First-principles data

SnF₂Br₂ in Cmmm, (010)-plane biaxial strain: -1.2% | r2SCAN+D3(BJ) | strain energy: 3.279 meV atom⁻¹ | mean in-plane stress σ∥ (positive = tensile): -1.636 GPa
K2GeBr6 in Fm-3m | HSE06@PBE | theoretical electronic band gap: 1.54 eV